When Ti4C3O (space group Cmmm) is calculated with DFT-r2SCAN, the lattice constant a is 6.120 Å, the lattice constant b is 8.618 Å and the lattice constant c is 3.039 Å.